Calculated properties

| crystal | system | functional | remark | result |
|---|---|---|---|---|
| m-HfO2(-111) with surface hydroxyls present as bridging OH (2.3 nm⁻²) and terminal OH (2.3 nm⁻²) | tetrakis(dimethylamido)hafnium adsorbed on a full inhibitor layer of (dimethylamino)trimethylsilane (bound by SiMe3(NMe2) + H* → SiC3H9* + C2H7N; 3.1 per nm²), less one molecule per cell,, 1.31 nm² cell, gas at 10 Pa | transition-state theory on r2SCAN+rVV10 | not checked against measurements; the reference layer relaxed to a lower form; with estimated vibrations | log10 of the equilibrium fractional coverage by the intact molecule, ignoring reactions (250 °C) -9.0 |
| clean (111) facet of Cu | TiI4 adsorbed on a full inhibitor layer of butanethiol (bound by BuSH → C4H9S* + ½ H2; 6.1 per nm²), 1.48 nm² cell, gas at 10 Pa | transition-state theory on optB88-vdW//r2SCAN+rVV10 | not checked against measurements; with estimated vibrations | log10 of the equilibrium fractional coverage by the intact molecule, ignoring reactions (400 °C) -8.9 |
| OH-terminated α-cristobalite SiO2(101) (single silanols, 4.9 OH/nm²) | HfCl4 adsorbed on a full inhibitor layer of (dimethylamino)trimethylsilane (bound by SiMe3(NMe2) + H* → SiC3H9* + C2H7N; 2.5 per nm²), less one molecule per cell,, 1.63 nm² cell, gas at 10 Pa | transition-state theory on ωB97M-V//r2SCAN+rVV10 | not checked against measurements; with estimated vibrations | log10 of the equilibrium fractional coverage by the intact molecule, ignoring reactions (250 °C) -2.2 |
| bare TiN(100) surface | GaCl3 adsorbed on a full inhibitor layer of aniline (bound by aniline → C6H6N* + ½ H2; 4.5 per nm²), less one molecule per cell,, 1.78 nm² cell, gas at 10 Pa | transition-state theory on rev-vdW-DF2//r2SCAN+rVV10 | not checked against measurements; with estimated vibrations | log10 of the equilibrium fractional coverage by the intact molecule, ignoring reactions (250 °C) 0.0 |
| clean (110) facet of W | (tert-butylimido)tris(dimethylamido)tantalum adsorbed on a full inhibitor layer of butanethiol (bound by BuSH → C4H9S* + ½ H2; 6.1 per nm²), 1.48 nm² cell, gas at 10 Pa | transition-state theory on r2SCAN+rVV10 | not checked against measurements; with estimated vibrations | log10 of the equilibrium fractional coverage by the intact molecule, ignoring reactions (250 °C) -11.1 |
| clean (110) facet of Mo | H2 adsorbed on a full inhibitor layer of butanoic acid (bound by nPrCOOH → C4H7O* + O* + ½ H2; 3.9 per nm²), 1.54 nm² cell, gas at 10 Pa | transition-state theory on r2SCAN+rVV10 | this method missed its lab check on layers' densities and losses | log10 of the equilibrium fractional coverage by the intact molecule, ignoring reactions (250 °C) -10.6 |
| bare Ru(0001) | bis(ethylcyclopentadienyl)ruthenium adsorbed on a full inhibitor layer of (dimethylamino)dimethyl(octyl)silane (bound by SiMe2(nOct)(NMe2) → SiC12H28N* + ½ H2; 1.9 per nm²), less one molecule per cell,, 1.57 nm² cell, gas at 10 Pa | transition-state theory on r2SCAN+rVV10 | not checked against measurements; the reference layer relaxed to a lower form; with estimated vibrations | log10 of the equilibrium fractional coverage by the intact molecule, ignoring reactions (250 °C) -2.1 |
| bare TaN(100) (cubic, distorted) | tricarbonyl(1,3-cyclohexadiene)ruthenium adsorbed, 1.54 nm² cell, gas at 10 Pa | transition-state theory on rev-vdW-DF2//r2SCAN+rVV10 | not checked against measurements; a structure isn't fully relaxed; its electronic state is in doubt; the ideal slab's distortion is peculiar to this cell | log10 of the equilibrium fractional coverage by the intact molecule, ignoring reactions (250 °C) 0.0 |
| hydroxylated monoclinic ZrO2(-111), with 4.5 bridging OH per nm², carrying the product of Ru(acac)2(CO)2 → Ru(acac)(CO)2* + acac* | H2 adsorbed, 1.33 nm² cell, gas at 10 Pa | transition-state theory on rev-vdW-DF2//r2SCAN+rVV10 | not checked against measurements; the precursor's own reaction is doubtful | log10 of the equilibrium fractional coverage by the intact molecule, ignoring reactions (250 °C) -7.5 |